r²SCAN run on interstitial O in amorphous In-Ga-Zn oxide (In:Ga:Zn = 2:1:1), charge -2, as an oxide ion, with O bonded to Zn at 1.98 Å, Zn at 2.05 Å, Zn at 2.09 Å, In at 2.23 Å (remark: a learned potential made the glass) finished: highest harmonic LVM wavenumber of the defect in a rigid host = 438 1/cm, Bader charge on that O atom = -1.28 e